Relaxed structures from a DFT study of these cases:
- C on Ga's site with added H near the interface of Al2O3 on GaN(0001)
- C on Ga's site near the interface of Al2O3 on GaN(0001)

They can include metastable forms and reference structures, such as a clean host or a free molecule. Learned potentials proposed many of the starting structures, and made any amorphous part.

A periodic cell (Al52CGa74H5N75O79, charge +1, net moment 1 μB), relaxed in HSE06:
286
Lattice="11.4785 0 0 -0.4415 11.47 0 -0.3313 -0.3754 23.6772" pbc="T T T"
N 7.855 5.501 0.048
N 0.788 10.091 0.03
N 8.735 2.462 0.119
N 2.523 4.011 0.069
N 10.948 4.79 0.122
N 6.533 0.176 0.235
N 0.332 1.698 0.184
N 4.744 6.269 0.176
N 1.682 7.062 0.246
N 6.956 8.557 0.154
N 3.902 9.366 0.18
N 10.034 7.834 0.289
N 9.145 10.893 0.276
Ga 5.156 1.489 0.667
Ga 2.155 2.203 0.686
Ga 7.348 3.743 0.674
Ga 4.305 4.472 0.747
Ga 2.546 10.633 0.716
Ga 8.293 0.736 0.846
Ga 10.47 3.016 0.764
Ga 1.22 5.244 0.791
Ga 9.571 6.005 0.797
Ga 6.551 6.754 0.771
Ga 3.476 7.577 0.81
Ga 0.335 8.352 0.807
Ga 5.663 9.832 0.819
Ga 10.956 11.347 0.768
Ga 8.677 9.088 0.875
N 5.185 1.447 2.666
N 2.112 2.21 2.666
N 10.5 2.979 2.721
N 7.394 3.733 2.682
N 4.304 4.494 2.717
N 1.224 5.267 2.74
N 6.529 6.791 2.737
N 0.349 8.325 2.743
N 2.548 10.632 2.682
N 10.944 11.388 2.712
N 8.285 0.697 2.777
N 9.611 6.018 2.754
N 3.434 7.568 2.753
N 8.719 9.094 2.804
N 5.646 9.86 2.762
Ga 3.431 0.944 3.321
Ga 0.353 1.705 3.335
Ga 5.638 3.22 3.33
Ga 4.761 6.277 3.349
Ga 0.793 10.118 3.314
Ga 6.507 0.19 3.362
Ga 8.726 2.489 3.364
Ga 2.545 3.984 3.353
Ga 10.94 4.753 3.382
Ga 7.84 5.503 3.358
Ga 1.669 7.048 3.373
Ga 10.056 7.806 3.369
Ga 6.951 8.573 3.398
Ga 3.866 9.363 3.35
Ga 9.177 10.888 3.374
N 0.784 10.111 5.238
N 6.523 0.183 5.322
N 3.419 0.937 5.297
N 0.353 1.689 5.306
N 8.745 2.468 5.327
N 5.641 3.221 5.301
N 2.534 3.993 5.322
N 10.944 4.745 5.346
N 7.855 5.52 5.319
N 4.756 6.294 5.31
N 1.657 7.056 5.336
N 10.068 7.814 5.335
N 6.96 8.594 5.349
N 3.856 9.363 5.315
N 9.194 10.879 5.335
Ga 5.182 1.441 5.941
Ga 7.411 3.736 5.945
Ga 4.314 4.502 5.918
Ga 6.53 6.796 5.942
Ga 3.43 7.57 5.936
Ga 0.352 8.365 5.909
Ga 5.621 9.873 5.949
Ga 2.509 10.625 5.892
Ga -0.504 11.366 5.904
Ga 8.301 0.678 5.952
Ga 2.104 2.209 5.959
Ga 10.515 2.954 5.971
Ga 1.221 5.277 5.981
Ga 9.62 6.03 5.96
Ga 8.741 9.092 5.954
N 8.358 0.63 7.912
N 5.133 1.399 7.896
N 2.096 2.216 7.928
N 10.561 2.89 7.941
N 7.427 3.73 7.899
N 4.311 4.512 7.864
N 9.66 6.066 7.918
N 6.543 6.814 7.889
N 3.42 7.579 7.891
N 0.436 8.689 7.903
N 8.752 9.088 7.91
N 5.554 9.886 7.903
N 2.191 10.533 7.882
N -0.26 11.134 7.899
N 1.207 5.343 7.96
C 0.789 10.118 8.121
Ga 6.525 0.186 8.542
Ga 8.756 2.435 8.533
Ga 5.624 3.218 8.489
Ga 2.564 4.013 8.539
Ga 7.864 5.54 8.548
Ga 4.77 6.3 8.484
Ga 6.948 8.621 8.505
Ga 3.764 9.365 8.535
Ga 3.348 0.899 8.585
Ga 0.406 1.593 8.637
Ga 10.921 4.738 8.575
Ga 1.671 7.162 8.581
Ga 10.098 7.867 8.586
Ga 9.279 10.823 8.571
H 0.819 9.964 9.846
N 5.632 3.254 10.408
N 4.783 6.326 10.405
N 6.996 8.675 10.434
N 6.502 0.246 10.482
N 3.388 0.906 10.533
N 8.748 2.451 10.463
N 2.597 3.98 10.498
N 10.88 4.736 10.543
N 7.82 5.534 10.506
N 10.094 7.76 10.531
N 3.832 9.393 10.468
N 9.262 10.881 10.508
N 0.353 1.609 10.625
N 1.686 7.049 10.554
N 0.812 9.991 10.88
Ga 7.395 3.714 11.035
Ga 1.224 5.223 11.002
Ga 5.633 9.924 11.042
Ga 8.296 0.667 11.146
Ga 5.158 1.519 11.14
Ga 10.479 2.922 11.135
Ga 4.382 4.556 11.063
Ga 6.52 6.873 11.064
Ga 3.493 7.592 11.082
Ga 8.783 9.111 11.094
Ga 2.128 2.217 11.214
Ga 9.536 6.015 11.264
Ga 2.576 10.623 11.301
Ga -0.086 -0.181 11.398
Ga 0.328 8.187 11.36
H 8.365 0.594 12.685
O 1.082 5.05 12.832
O 6.612 7.403 12.821
O 4.818 1.922 12.905
O 7.316 3.361 12.853
O 4.767 4.767 12.908
O 3.901 7.511 12.874
O 9.103 8.977 12.918
O 5.33 9.993 12.856
O 1.833 2.47 13.045
O 10.389 3.003 13.067
O 9.052 6.149 13.124
O 0.228 7.846 13.225
O -0.274 10.766 13.189
O 2.576 10.854 13.159
Al 5.596 3.289 13.733
Al 8.166 7.688 13.667
Al 0.491 3.607 13.79
Al 5.319 8.382 13.802
Al 8.713 2.904 13.883
Al 4.049 6.072 13.903
Al 4.199 10.887 13.949
Al 0.845 6.369 13.981
Al 10.572 9.227 14.125
Al 1.136 11.158 14.386
Al 2.806 2.414 14.556
O 8.647 1.328 14.739
O 2.457 6.187 14.749
O -0.293 5.223 14.83
O 6.979 8.63 14.844
Al 9.338 5.743 14.916
O 5.517 0.493 15.014
O 4.118 3.574 14.997
O 5.103 6.865 15.041
O 4.292 9.422 14.977
O 9.63 7.636 15.105
O 0.419 0.792 15.248
O 6.657 2.982 15.207
O 8.961 4.03 15.169
O 9.437 10.262 15.249
O 3.016 0.774 15.261
O 0.703 9.621 15.261
Al 10.142 0.523 15.39
O 1.333 3.162 15.352
Al 7.016 1.182 15.588
O 7.535 5.954 15.662
Al 7.953 9.65 15.949
Al 6.506 7.331 16.122
Al 7.452 4.232 16.279
Al 4.486 0.859 16.508
Al 2.447 6.508 16.492
Al -0.14 5.104 16.637
O 7.235 11.102 16.552
Al 0.612 2.012 16.667
Al 4.331 3.961 16.728
Al 4.084 9.173 16.666
O 10.298 1.516 16.834
O 0.749 6.577 16.803
O 2.611 8.226 16.84
Al 0.966 9.039 16.9
O 9.742 5.834 16.963
Al 9.598 7.614 17.032
O 7.955 8.283 17.085
O 6.141 1.454 17.2
O 3.801 2.377 17.303
O 5.328 8.054 17.348
O 5.909 4.525 17.358
O 3.21 5.216 17.408
O 10.749 8.896 17.448
O 0.052 3.611 17.522
O 3.977 10.765 17.462
O 8.49 3.84 17.768
Al 9.501 2.461 18.048
Al 7.12 0.366 18.073
O 1.484 1.423 18.157
O 1.537 9.843 18.473
Al 9.053 5.366 18.705
O 8.469 1.176 18.763
Al 3.293 2.331 18.995
O 9.678 7.213 19.008
Al 5.063 7.683 19.064
Al 10.265 9.321 19.123
Al 1.522 -0.022 19.205
Al 5.882 4.643 19.188
O 5.894 10.794 19.25
O -0.644 11.035 19.31
Al 0.303 3.473 19.384
O 2.136 3.689 19.385
Al 2.916 5.333 19.377
O 4.637 6.015 19.41
O 1.646 6.649 19.435
O 3.735 8.814 19.426
O 8.674 10.126 19.376
Al 4.079 10.653 19.362
O 10.53 2.217 19.494
O 10.691 4.963 19.467
O 3.383 0.602 19.6
Al 9.847 0.51 19.686
O 4.809 3.279 19.678
O 7.521 5.203 19.709
Al 1.928 8.449 19.652
Al -0.219 6.671 19.828
O 6.483 8.103 19.943
Al 7.101 9.693 19.872
O 0.096 8.506 20.088
O 1.573 -0.285 21.134
O 0.522 3.622 21.314
O 3.033 5.158 21.306
O 3.965 10.622 21.322
O 9.31 0.637 21.417
O 6.724 2.097 21.359
O 3.399 2.29 21.543
O 5.793 4.779 21.545
O 2.027 8.646 21.469
Al 5.234 2.951 21.556
O 8.949 3.862 21.592
O 10.77 6.324 21.566
O 7.226 9.76 21.641
Al 3.156 0.459 21.665
Al 7.589 5.131 21.651
O 8.005 6.92 21.73
O 4.821 7.643 21.746
O 10.014 9.265 21.746
Al 2.228 3.652 21.846
Al 0.466 9.592 21.759
Al 8.336 2.14 21.908
Al 10.596 4.522 21.91
Al 6.619 8.07 21.889
Al 4.47 5.9 21.991
Al 3.654 9.003 21.999
Al 9.611 7.529 22.14
Al 8.75 10.479 22.133
H -0.021 1.315 22.842
H 6.238 -0.23 22.893
H 1.355 6.708 22.905
N 3.089 0.52 23.644
N 5.254 2.87 23.66

A periodic cell (Al52CGa74H5N75O79), relaxed in HSE06:
286
Lattice="11.4785 0 0 -0.4415 11.47 0 -0.3313 -0.3754 23.6772" pbc="T T T"
N 7.856 5.5 0.047
N 0.788 10.09 0.025
N 8.736 2.461 0.116
N 2.525 4.011 0.069
N 10.95 4.79 0.115
N 6.534 0.176 0.232
N 0.333 1.698 0.177
N 4.746 6.269 0.175
N 1.684 7.061 0.241
N 6.957 8.556 0.151
N 3.904 9.365 0.178
N 10.034 7.834 0.284
N 9.144 10.891 0.271
Ga 5.157 1.488 0.669
Ga 2.156 2.202 0.687
Ga 7.35 3.742 0.675
Ga 4.306 4.473 0.749
Ga 2.547 10.633 0.714
Ga 8.294 0.735 0.845
Ga 10.472 3.017 0.762
Ga 1.22 5.244 0.79
Ga 9.574 6.004 0.796
Ga 6.553 6.753 0.773
Ga 3.478 7.577 0.811
Ga 0.336 8.351 0.804
Ga 5.665 9.832 0.82
Ga 10.956 11.348 0.764
Ga 8.679 9.086 0.875
N 5.186 1.448 2.663
N 2.113 2.211 2.661
N 10.5 2.98 2.715
N 7.394 3.734 2.68
N 4.305 4.495 2.715
N 1.225 5.267 2.736
N 9.611 6.018 2.75
N 6.529 6.792 2.735
N 3.435 7.568 2.749
N 0.349 8.324 2.734
N 2.55 10.633 2.674
N 10.944 11.389 2.703
N 8.285 0.697 2.773
N 8.719 9.094 2.799
N 5.648 9.861 2.759
Ga 3.431 0.944 3.323
Ga 0.354 1.705 3.336
Ga 5.638 3.22 3.334
Ga 0.794 10.118 3.309
Ga 6.508 0.19 3.365
Ga 8.727 2.489 3.365
Ga 2.545 3.984 3.357
Ga 10.941 4.754 3.384
Ga 7.841 5.504 3.361
Ga 4.76 6.278 3.354
Ga 1.67 7.049 3.376
Ga 10.057 7.807 3.372
Ga 6.953 8.574 3.402
Ga 3.866 9.363 3.353
Ga 9.179 10.889 3.375
N 0.784 10.112 5.219
N 6.523 0.184 5.319
N 3.42 0.938 5.289
N 0.353 1.691 5.297
N 8.745 2.469 5.324
N 5.642 3.223 5.3
N 2.534 3.993 5.32
N 10.945 4.747 5.342
N 7.855 5.522 5.317
N 4.756 6.296 5.311
N 1.658 7.057 5.329
N 10.069 7.815 5.328
N 6.961 8.595 5.348
N 3.857 9.364 5.308
N 9.194 10.881 5.326
Ga 5.18 1.441 5.945
Ga 7.412 3.738 5.949
Ga 4.313 4.504 5.924
Ga 6.53 6.798 5.948
Ga 3.427 7.574 5.943
Ga 0.354 8.373 5.917
Ga 2.503 10.625 5.899
Ga -0.499 11.364 5.908
Ga 8.303 0.677 5.955
Ga 2.104 2.207 5.964
Ga 10.518 2.954 5.973
Ga 1.222 5.28 5.986
Ga 9.623 6.034 5.964
Ga 8.746 9.094 5.959
Ga 5.62 9.874 5.954
N 2.223 10.548 7.843
N 8.356 0.634 7.91
N 5.135 1.403 7.896
N 2.097 2.215 7.927
N 10.559 2.896 7.938
N 7.426 3.733 7.898
N 4.31 4.514 7.867
N 9.659 6.066 7.918
N 6.543 6.816 7.89
N 3.418 7.584 7.892
N 0.427 8.658 7.865
N 8.758 9.091 7.91
N 5.559 9.886 7.903
N -0.286 11.164 7.855
N 1.209 5.341 7.959
C 0.788 10.127 8.232
Ga 6.527 0.188 8.544
Ga 8.757 2.437 8.533
Ga 5.623 3.218 8.493
Ga 2.561 4.009 8.545
Ga 4.766 6.307 8.489
Ga 6.955 8.626 8.51
Ga 3.755 9.379 8.54
Ga 3.347 0.885 8.589
Ga 0.4 1.583 8.635
Ga 10.922 4.738 8.577
Ga 7.866 5.544 8.551
Ga 1.659 7.174 8.585
Ga 10.118 7.872 8.588
Ga 9.293 10.833 8.572
H 0.795 10.109 9.319
N 5.634 3.253 10.411
N 4.785 6.326 10.409
N 7.001 8.674 10.437
N 6.505 0.245 10.482
N 3.39 0.9 10.538
N 8.749 2.452 10.462
N 2.597 3.976 10.503
N 10.881 4.733 10.544
N 7.822 5.533 10.507
N 10.098 7.756 10.533
N 3.838 9.394 10.472
N 9.264 10.886 10.51
N 0.354 1.608 10.622
N 1.688 7.041 10.555
Ga 7.397 3.713 11.037
Ga 1.224 5.226 11.002
Ga 5.63 9.923 11.038
N 0.816 9.983 10.995
Ga 8.304 0.662 11.144
Ga 5.152 1.512 11.139
Ga 10.486 2.914 11.13
Ga 4.381 4.555 11.062
Ga 6.523 6.875 11.063
Ga 3.486 7.597 11.079
Ga 8.798 9.113 11.088
Ga 2.126 2.206 11.214
Ga 9.544 6.022 11.257
Ga 2.522 10.6 11.308
Ga 0.351 8.239 11.352
Ga -0.489 11.249 11.406
H 8.348 0.617 12.684
O 1.079 5.052 12.835
O 6.615 7.395 12.825
O 4.836 1.925 12.908
O 7.323 3.371 12.861
O 4.764 4.765 12.91
O 3.903 7.505 12.876
O 9.099 8.986 12.924
O 5.348 9.982 12.86
O 1.834 2.475 13.057
O 10.391 3.002 13.07
O 9.046 6.145 13.123
O 2.592 10.893 13.195
O 0.2 7.845 13.252
O -0.353 10.849 13.273
Al 5.602 3.292 13.73
Al 8.172 7.691 13.664
Al 0.491 3.61 13.787
Al 5.323 8.37 13.799
Al 8.72 2.894 13.882
Al 4.04 6.067 13.905
Al 4.216 10.873 13.943
Al 0.832 6.375 13.977
Al 10.577 9.246 14.113
Al 1.141 11.173 14.388
Al 2.797 2.43 14.574
O 8.654 1.318 14.745
O -0.307 5.226 14.83
O 2.447 6.191 14.753
Al 9.328 5.735 14.906
O 6.979 8.618 14.853
O 5.514 0.483 15.017
O 4.115 3.587 15.006
O 5.1 6.851 15.046
O 4.299 9.409 14.978
O 9.61 7.619 15.116
O 6.653 2.975 15.212
O 8.962 4.02 15.175
O 0.447 0.799 15.296
O 3.01 0.812 15.306
O 0.719 9.636 15.271
O 9.441 10.246 15.285
Al 10.167 0.509 15.371
O 1.32 3.185 15.366
Al 7.016 1.172 15.585
O 7.53 5.939 15.675
Al 7.949 9.639 15.96
Al 6.504 7.319 16.121
Al 7.454 4.221 16.284
Al 4.479 0.864 16.506
Al 2.438 6.502 16.496
Al -0.149 5.082 16.629
O 7.216 11.086 16.555
Al 0.609 2.011 16.681
Al 4.334 3.964 16.735
Al 4.081 9.167 16.663
O 10.292 1.5 16.835
O 0.751 6.535 16.836
O 2.602 8.222 16.852
Al 0.972 9.067 16.905
O 9.74 5.825 16.983
Al 9.599 7.606 17.022
O 7.954 8.274 17.1
O 6.138 1.453 17.2
O 3.806 2.386 17.321
O 5.324 8.048 17.349
O 5.912 4.52 17.37
O 3.218 5.222 17.419
O 0.027 3.598 17.535
O 10.762 8.877 17.455
O 3.975 10.761 17.462
O 8.487 3.83 17.777
Al 9.502 2.451 18.044
Al 7.113 0.361 18.069
O 1.477 1.442 18.193
O 1.543 9.854 18.483
Al 9.056 5.359 18.709
O 8.464 1.167 18.762
Al 3.289 2.333 19.005
O 9.683 7.215 19.025
Al 5.063 7.679 19.063
Al 10.261 9.303 19.125
Al 1.517 -0.018 19.219
Al 5.884 4.64 19.194
O 5.89 10.79 19.252
O -0.646 11.023 19.311
Al 0.301 3.457 19.388
O 2.133 3.696 19.391
Al 2.917 5.335 19.378
O 4.64 6.013 19.421
O 1.651 6.65 19.448
O 3.736 8.811 19.429
O 8.673 10.118 19.376
Al 4.075 10.651 19.356
O 10.521 2.207 19.502
O 10.689 4.953 19.491
O 3.386 0.602 19.606
Al 9.842 0.499 19.681
O 4.81 3.28 19.69
O 7.524 5.201 19.715
Al 1.93 8.45 19.653
Al -0.213 6.667 19.83
O 6.483 8.098 19.943
Al 7.098 9.688 19.868
O 0.102 8.506 20.093
O 1.571 -0.282 21.137
O 0.523 3.607 21.318
O 3.033 5.157 21.311
O 3.967 10.621 21.322
O 9.306 0.632 21.414
O 6.724 2.095 21.36
O 3.397 2.289 21.542
O 5.796 4.779 21.549
O 2.031 8.65 21.47
Al 5.235 2.951 21.56
O 8.948 3.859 21.593
O 10.778 6.325 21.571
O 7.223 9.758 21.638
Al 3.159 0.458 21.665
Al 7.59 5.13 21.655
O 8.007 6.919 21.729
O 4.822 7.642 21.747
O 10.012 9.262 21.742
Al 2.228 3.651 21.847
Al 0.466 9.59 21.757
Al 8.337 2.137 21.906
Al 10.597 4.521 21.9
Al 6.62 8.068 21.889
Al 4.471 5.899 21.991
Al 3.657 9.003 21.999
Al 9.613 7.527 22.137
Al 8.748 10.476 22.13
H -0.018 1.318 22.835
H 6.238 -0.23 22.89
H 1.358 6.706 22.9
N 3.091 0.52 23.641
N 5.254 2.87 23.658

A periodic cell (Al52CGa74H5N75O79), relaxed in HSE06:
286
Lattice="11.4785 0 0 -0.4415 11.47 0 -0.3313 -0.3754 23.6772" pbc="T T T"
N 0.786 10.105 0.045
N 8.728 2.474 0.114
N 2.515 4.022 0.092
N 10.948 4.808 0.136
N 7.855 5.514 0.053
N 6.518 0.184 0.247
N 0.326 1.709 0.203
N 4.735 6.282 0.186
N 6.949 8.57 0.163
N 3.89 9.377 0.2
N 1.674 7.082 0.276
N 10.04 7.849 0.292
N 9.144 10.905 0.282
Ga 5.141 1.499 0.692
Ga 2.151 2.209 0.714
Ga 7.343 3.756 0.684
Ga 8.282 0.748 0.847
Ga 10.459 3.031 0.774
Ga 4.301 4.484 0.766
Ga 1.217 5.263 0.821
Ga 9.568 6.027 0.817
Ga 6.546 6.765 0.784
Ga 3.469 7.59 0.845
Ga 5.651 9.841 0.845
Ga 2.532 10.642 0.759
Ga 10.954 11.356 0.802
Ga 0.331 8.379 0.85
Ga 8.676 9.096 0.887
N 5.152 1.458 2.686
N 2.103 2.222 2.684
N 10.475 3.009 2.718
N 7.374 3.753 2.687
N 4.291 4.509 2.728
N 6.515 6.806 2.745
N 2.515 10.638 2.728
N 10.928 11.403 2.741
N 8.255 0.719 2.769
N 1.215 5.293 2.766
N 9.599 6.052 2.771
N 3.418 7.585 2.788
N 0.339 8.36 2.787
N 8.706 9.102 2.81
N 5.62 9.869 2.784
Ga 0.33 1.737 3.345
Ga 5.62 3.23 3.349
Ga 6.482 0.205 3.379
Ga 3.402 0.942 3.378
Ga 8.705 2.506 3.376
Ga 2.532 3.998 3.376
Ga 10.924 4.779 3.399
Ga 7.829 5.521 3.376
Ga 4.749 6.29 3.373
Ga 1.65 7.076 3.43
Ga 10.053 7.837 3.424
Ga 6.938 8.588 3.417
Ga 3.839 9.381 3.411
Ga 0.764 10.146 3.422
Ga 9.141 10.908 3.382
N 6.472 0.197 5.324
N 0.318 1.764 5.275
N 8.711 2.494 5.33
N 5.617 3.224 5.313
N 2.521 4.007 5.335
N 10.924 4.793 5.348
N 7.845 5.541 5.332
N 4.749 6.299 5.326
N 9.109 10.905 5.304
N 3.371 0.913 5.359
N 1.635 7.091 5.394
N 10.079 7.859 5.393
N 6.94 8.606 5.361
N 3.815 9.381 5.378
N 0.717 10.167 5.367
Ga 4.298 4.507 5.939
Ga 11.292 0.008 5.965
Ga 8.242 0.707 5.972
Ga 5.138 1.445 5.971
Ga 2.061 2.218 5.974
Ga 10.478 3.005 5.984
Ga 7.383 3.758 5.965
Ga 1.204 5.289 6.001
Ga 9.608 6.07 5.987
Ga 6.52 6.813 5.963
Ga 3.427 7.569 5.977
Ga 8.723 9.132 5.976
Ga 5.604 9.889 5.976
Ga 0.355 8.414 6.065
Ga 2.448 10.608 6.058
N 11.083 0.211 7.789
N 8.158 0.72 7.919
N 5.059 1.407 7.92
N 2.05 2.2 7.933
N 10.458 3.084 7.936
N 7.376 3.77 7.916
N 4.302 4.497 7.881
N 9.64 6.135 7.939
N 6.55 6.827 7.906
N 3.468 7.529 7.918
N 8.758 9.134 7.923
N 5.597 9.884 7.924
N 1.214 5.293 7.974
N 0.548 8.512 8.121
N 2.33 10.407 8.11
H 0.275 10.558 8.383
Ga 8.711 2.477 8.525
Ga 5.598 3.204 8.515
Ga 2.557 3.973 8.539
Ga 4.799 6.268 8.504
Ga 6.977 8.631 8.523
Ga 9.116 10.956 8.533
Ga 6.434 0.211 8.587
Ga 3.296 0.87 8.607
Ga 0.261 1.742 8.574
Ga 10.893 4.822 8.599
Ga 7.864 5.561 8.561
Ga 1.742 7.047 8.621
Ga 10.113 7.912 8.612
Ga 3.871 9.295 8.58
C 1.018 9.844 8.72
N 0.917 9.918 10.279
N 5.626 3.231 10.446
N 4.805 6.294 10.424
N 6.468 0.25 10.542
N 3.386 0.897 10.544
N 8.741 2.455 10.469
N 2.608 3.952 10.497
N 7.832 5.531 10.523
N 10.097 7.768 10.547
N 7.003 8.663 10.455
N 3.903 9.328 10.504
N 9.215 10.878 10.485
N 0.337 1.627 10.574
N 10.885 4.749 10.573
N 1.742 6.984 10.591
Ga 7.394 3.713 11.041
Ga 1.238 5.182 11.023
Ga 10.475 2.918 11.133
Ga 4.379 4.539 11.08
Ga 6.528 6.863 11.075
Ga 3.525 7.553 11.118
Ga 8.784 9.117 11.086
Ga 5.656 9.914 11.099
Ga 2.577 10.564 11.148
Ga -0.46 11.218 11.097
Ga 8.291 0.674 11.162
Ga 5.116 1.517 11.195
Ga 2.101 2.19 11.16
Ga 0.38 8.201 11.214
Ga 9.549 6.026 11.278
H 8.346 0.618 12.701
O 6.584 7.381 12.836
O 7.311 3.343 12.865
O 4.787 4.788 12.919
O 1.139 4.975 12.852
O 3.893 7.498 12.915
O 9.078 8.934 12.908
O 5.326 9.993 12.905
O -0.15 10.579 12.895
O 4.686 2 12.977
O 1.842 2.396 12.993
O 2.566 10.781 13.029
O 10.413 2.989 13.072
O 9.037 6.123 13.133
O 0.245 7.797 13.127
Al 8.141 7.656 13.66
Al 5.618 3.328 13.756
Al 0.557 3.516 13.775
Al 5.3 8.383 13.821
Al 8.739 2.9 13.872
Al 4.048 6.061 13.938
Al 0.858 6.334 13.933
Al 10.589 9.151 14.012
Al 4.133 10.885 13.972
Al 1.13 11.081 14.2
Al 2.97 2.337 14.389
O 8.679 1.331 14.735
O -0.271 5.222 14.835
O 2.442 6.186 14.769
O 6.98 8.615 14.847
Al 9.357 5.733 14.911
O 5.578 0.465 14.982
O 4.149 3.6 14.992
O 4.251 9.413 14.993
O 0.435 0.741 15.061
O 3.125 0.679 15.135
O 5.098 6.862 15.076
O 9.66 7.618 15.09
O 9.471 10.24 15.145
O 6.674 2.971 15.221
O 8.979 4.02 15.166
O 0.707 9.597 15.179
Al 10.17 0.491 15.325
O 1.439 3.073 15.308
Al 7.058 1.165 15.573
O 7.538 5.942 15.66
Al 8.004 9.632 15.904
Al 6.519 7.326 16.129
Al 7.478 4.217 16.286
Al 4.545 0.827 16.483
Al 2.426 6.483 16.515
O 7.307 11.085 16.531
Al 0.688 1.952 16.572
Al -0.155 5.069 16.634
Al 4.353 3.95 16.72
Al 4.077 9.15 16.68
O 10.396 1.432 16.787
O 2.588 8.213 16.836
O 9.734 5.821 16.946
O 0.752 6.498 16.909
Al 0.976 9.092 16.854
Al 9.631 7.604 17.017
O 7.989 8.281 17.065
O 6.186 1.413 17.187
O 3.851 2.344 17.27
O 5.933 4.506 17.368
O 3.239 5.204 17.415
O 5.342 8.054 17.361
O 10.769 8.911 17.414
O 0.018 3.542 17.475
O 3.996 10.754 17.462
O 8.538 3.806 17.759
Al 9.627 2.454 17.976
Al 7.193 0.346 18.053
O 1.545 1.366 18.064
O 1.55 9.848 18.45
O 8.546 1.181 18.705
Al 9.068 5.347 18.686
Al 3.309 2.315 18.949
O 9.704 7.215 18.979
Al 5.072 7.684 19.074
Al 10.285 9.319 19.098
Al 1.545 -0.025 19.182
Al 5.894 4.639 19.191
O 5.93 10.804 19.244
O 2.14 3.667 19.341
O -0.621 11.031 19.298
Al 0.322 3.484 19.373
O 10.725 4.966 19.417
Al 2.939 5.314 19.378
O 4.654 6.016 19.417
O 3.746 8.826 19.418
O 8.694 10.121 19.37
Al 4.109 10.664 19.361
O 10.596 2.199 19.478
O 1.684 6.645 19.464
O 3.399 0.607 19.6
Al 1.94 8.453 19.643
Al 9.878 0.516 19.677
O 4.8 3.285 19.672
O 7.541 5.199 19.701
Al -0.195 6.67 19.803
Al 7.123 9.692 19.876
O 6.49 8.108 19.954
O 0.11 8.504 20.068
O 1.583 -0.277 21.128
O 6.727 2.118 21.35
O 0.537 3.649 21.309
O 3.053 5.132 21.305
O 3.977 10.628 21.328
O 9.316 0.646 21.405
O 5.803 4.788 21.544
O 10.768 6.323 21.543
O 2.032 8.661 21.467
O 3.402 2.292 21.564
Al 5.23 2.959 21.563
O 8.966 3.871 21.59
O 7.246 9.765 21.643
Al 3.16 0.463 21.679
Al 7.6 5.141 21.655
O 8.014 6.931 21.733
O 10.034 9.274 21.748
O 4.818 7.652 21.753
Al 0.475 9.605 21.769
Al 8.339 2.151 21.907
Al 2.233 3.65 21.878
Al 10.609 4.533 21.932
Al 6.623 8.081 21.902
Al 4.473 5.905 22
Al 3.652 9.014 22.02
Al 9.626 7.536 22.142
Al 8.767 10.49 22.139
H 6.211 -0.226 22.905
H -0.023 1.316 22.861
H 1.343 6.736 22.935
N 3.08 0.523 23.66
N 5.248 2.879 23.667
